First-principles data

When LaScBi2Al4O12 [P-42m, #111] is calculated with HSE06 (remark: doubtful: it includes the strain energy of another functional's geometry), the ΔH_mix relative to LaBiAl2O6 (P42/mcm) and ScBiAl2O6 (P42/mcm) is -2.404 meV/atom.